Within GFN1-xTB (tight binding), ordered GaP0.5As0.5 (space group Pmn21) (+1% isotropic strain within the (001) plane) is found to have a cell volume per atom of 23.4 Å³ per atom.